First-principles data

## monoclinic CdClO2Sb [C2/m, No. 12]
MACE-MPA-0 (machine-learned potential) results
mean atomic volume: 18.3 Å^3/atom

## tetragonal PtTa8 [I4/mmm, No. 139]
DFT-r2SCAN results
mean atomic volume: 17.7 Å^3/atom